## TiPtSTe3, 2D sheet, -1.5% biaxial strain in its plane
GGA-PBEsol results
remark: doubtful
E_vac − EF: 4.38 eV

## rhenium molybdenum sulfide ReMoS4, 2D sheet, +1.6% uniaxial strain in its plane, at right angles to a shortest lattice vector
GGA-PBEsol results
E_vac − EF: 4.57 eV

## tungsten rhenium sulfide WReS4, 2D sheet
r²SCAN results
E_vac − EF: 5.45 eV

## titanium vanadium tin sulfide TiVSnS6, 2D sheet, -1% biaxial strain in its plane
GGA-PBEsol results
E_vac − EF: 5.83 eV

## TiSSe, 2D sheet
GGA-PBE results
E_vac − EF: 5.53 eV

## WS2, sheet, +1.5% uniaxial strain in its plane, at right angles to a shortest lattice vector, other dimensions held
GGA-PBEsol results
remark: doubtful
E_vac − EF: 5.70 eV

## Hf2VSe6, sheet
WC results
E_vac − EF: 5.41 eV

## zirconium molybdenum sulfide ZrMoS4, 2D sheet
GGA-PBEsol results
E_vac − EF: 6.16 eV